{"formula": "decomposition of surface-bound MoOCl4 to surface-bound MoOCl3 and chlorine adatom on Mo(110)", "xc": "harmonic transition-state theory on RPBE//rev-vdW-DF2", "remark": "the saddle has no imaginary mode on a rigid slab; it probably has a faster way to split; the saddle is mainly another motion than the bond's breaking", "base-10 logarithm of the forward reaction rate constant in s⁻¹ at 200 °C": 12.3, "base-10 logarithm of the forward reaction rate constant in s⁻¹ at 300 °C": 12.3, "base-10 logarithm of the forward reaction rate constant in s⁻¹ at 400 °C": 12.3, "log10 of the reverse rate coefficient in s⁻¹ per surface site at 300 °C, for unit coverages of the reacting species": 4.9, "log10 of the probability of reaction per surface impingement from the gas at 300 °C": 0.0}
{"formula": "the reaction CH2C(C)C(CH2)CH2* + O* → CH2C(C)C(CH)CH2* + OH* on Ru(10-15)", "xc": "harmonic transition-state theory on optB88-vdW//rev-vdW-DF2", "remark": "the same calculation in rev-vdW-DF2 missed its lab check on barriers", "log10 k_fwd (s⁻¹ per site, unit coverages) at 200 °C": -5.0, "log10 k_fwd (s⁻¹ per site, unit coverages) at 300 °C": -1.9, "log10 k_fwd (s⁻¹ per site, unit coverages) at 400 °C": 0.3, "log10 of the reverse rate coefficient in s⁻¹ per surface site at 300 °C, for unit coverages of the reacting species": -0.6}